First-principles data

compound  theory  result
R-3m Ba2PCl(10-14) on P42/mnm SnO2(100)  r2SCAN+rVV10  work of separation per unit area 1.25 J/m2; shortest interfacial contact distance 2.42 Å; interface dipole barrier -2.81 eV
Au(100) on LaOCl(001), coincidence cell 2  r2SCAN+rVV10  shortest interfacial contact distance 2.80 Å; interface dipole barrier 0.574 eV
InAs0.8125Sb0.1875–AlSb heterointerface grown on In0.875Al0.125As(001)  HSE06 with spin–orbit coupling  conduction band step from InAs0.8125Sb0.1875 to AlSb 1.23 eV; valence band step from AlSb to InAs0.8125Sb0.1875 -0.00659 eV; calculated energy gap of InAs0.8125Sb0.1875 0.111 eV; calculated energy gap of AlSb 1.33 eV
Na2S(111) deposited on SnSe(100) (Pnma)  r2SCAN+rVV10 with HSE06 band edges  valence band step from SnSe to Na2S -1.25 eV; conduction band step from SnSe to Na2S 1.35 eV